Computed values

PBEsol predicts that intermetallic Tl8Ga (#12) has a D(E) averaged from about 0.4 eV below to about 0.4 eV above EF of 0.444 states/eV per atom.

rVV10 gives platinum tin niobium sulfide (PtSnNb2S8) (#6) (remark: without LO-TO splitting) a highest Γ-point phonon frequency of 358 1/cm.

HSE06 predicts that the (10-10) surface of ZrNbMn4 (P-3m1) (12.5 Å film) has a workfunction of 3.85 eV.

r2SCAN predicts that a (010)-oriented surface of titanium selenide (Ti3Se4) (#12) (5.2 Å thick) has an average distance from each atom to its closest neighbor of 2.485 Å, a distance between the top and bottom atomic planes of the slab of 4.597 Å and a shortest interatomic distance of 2.453 Å.

LDA gives a (10-11)-oriented film of FeSn (iron monostannide) (around 8 Å in thickness) a workfunction of 4.72 eV.

GW (G0W0@r2SCAN) predicts that Cu2ZnSnS4 (CZTS) (#31) (remark: doubtful) has a calculated largest energy gap near the Fermi level of 0.487 eV.

r2SCAN predicts that a (100)-oriented surface of barium strontium silicide (BaSrSi) (#62) (4.2 Å thick) has a calculated direct band gap of 0.417 eV.

PET-OMAD-S (machine-learned potential) predicts that B2 RhZn has a ΔEf of -0.38 eV per atom.

r2SCAN gives intermetallic In4Sn2GaBi (#115) a ΔEf of 0.13 eV per atom.

r2SCAN predicts that Pb2Sn2SeTe2S (#6) (remark: doubtful: it includes the strain energy of another functional's geometry) has a ΔEf of -0.43 eV per atom.

r2SCAN gives a (110) film of MnNi3Ga (about 8 Å thick (on the ordered crystal's own axes)) a calculated energy gap of 0.00 eV.

PBEsol gives NbReS2Te2 (#44) a mean atomic volume of 22.2 Å³/atom.

HSE06 predicts that a (11-20)-oriented surface of HfZrCTe (#164) (5.2 Å thick) has a calculated energy gap of 0.00 eV.

PET-OMat-S (machine-learned potential) predicts that intermetallic Ba6Sr5Ca (#12) has a mean atomic volume of 58.2 Å³/atom.

HSE06 gives orthorhombic Ba2SiO4 (Pnma) a calculated energy gap of 6.46 eV.

r2SCAN+SOC predicts that the (10-10) surface of Y3RhGa3Sn2 (P-62m) (6.2 Å film) (remark: doubtful) has a D(E) averaged from about 0.2 eV below to about 0.2 eV above EF of 0.589 states/eV per atom.

PBEsol predicts that intermetallic MgIrRhAl (#216) has an elastic tensor component C44 of 111.6 GPa, an isotropic Poisson ratio (VRH) of 0.264, a longitudinal sound speed in the polycrystalline material of 5.628 km s⁻¹, a shear sound speed (polycrystalline) of 3.187 km s⁻¹ and a Debye temperature (elastic) of 440.1 K.

PET-OMat-S (machine-learned potential) predicts that intermetallic Hf2MnIr (#123) has a Hill shear modulus of 84.19 GPa, a polycrystalline Young's modulus (Hill) of 219.4 GPa, an elastic tensor component C11 of 296.3 GPa, an elastic tensor component C12 of 133.0 GPa, an elastic tensor component C13 of 116.0 GPa and an elastic tensor component C33 of 349.6 GPa.

LDA predicts that a Te(Sb) center (next to 1 In and 5 Sn) in indium tin antimonide (InSn2Sb3) (#139) (site fraction 1/15) (remark: doubtful: it includes the strain energy of another functional's geometry) has an energy of substitution of -0.51 eV.

r2SCAN+SOC gives the (110) surface of HfTiTaPd (P4mm) (4.6 Å film) a D(E) averaged from about 0.2 eV below to about 0.2 eV above EF of 1.140 states/eV per atom.

PBEsol predicts that BaSrNi2Pb6 (Amm2) has a ΔEf of -0.29 eV per atom.

PBEsol gives a Sb(Fe) center (15-fold site) in xifengite (Fe5Si3) (site fraction 1/20) (remark: doubtful) a total magnetization of the cell of 25.95 μ_B.

rev-vdW-DF2 predicts that a Va(Sb)⁰ center (site 2 of 3) in calcium rhodium copper antimonide (Ca2Rh3CuSb4) (#115) (30-atom supercell, referenced to the pure elements) (remark: doubtful: it includes the strain energy of another functional's geometry) has a formation energy E_f of 1.09 eV.

PBEsol predicts that HCoOCl (#186) has a mean atomic volume of 12.0 Å³/atom.

r2SCAN gives RuCo2NiPtAl5 (Amm2) a mean bond length at the Pt site for 8-fold coordination of 2.568 Å.

PBEsol predicts that intermetallic Fe5Co6Al (#71) has a longitudinal sound speed in the polycrystalline material of 6.526 km s⁻¹, a shear sound speed (polycrystalline) of 3.585 km s⁻¹ and a Debye temperature (elastic) of 534.2 K.

PBEsol predicts that Ti2Ta2Pt4Al3Cu5 (#42) has a D(E) averaged from about 0.4 eV below to about 0.4 eV above EF of 0.540 states/eV per atom.

PET-OMat-S (machine-learned potential) gives a B(Sn) center in stannite Cu2HgSnSe4 (site fraction 1/4) an energy of substitution of 1.27 eV.

MS0 predicts that a (100) film of AgAlO2 (about 11 Å thick) has a calculated energy gap of 0.72 eV.

PBEsol predicts that ordered Zr0.5Ti0.5Pd (#123) (remark: without LO-TO splitting) has a highest Γ-point phonon frequency of 246 1/cm.

LAK predicts that a Te(P) center in rock-salt yttrium phosphide (site fraction 1/16) (remark: doubtful: it includes the strain energy of another functional's geometry) has an energy of substitution of 0.62 eV.

vdW-DF-cx gives a (110)-oriented surface of Nb3CN2 (#4) (8.8 Å thick) a workfunction of 3.37 eV.